Calculated properties

## Cs2NbBr2I4 (space group C2/m)
TM results
calculated band gap: 0.00 eV

## Cu2HgGeS2Te2 (space group Fmm2)
HSE results
remark: doubtful
calculated band gap: 0.48 eV

## zirconium tantalum molybdenum carbide (Zr2TaMoC4) (space group R3m)
HSE results
calculated band gap: 0.00 eV

## In2GaP2Sb (010) surface (space group Cm), film 8.4 angstroms in thickness
r²SCAN+SOC results
calculated band gap: 1.33 eV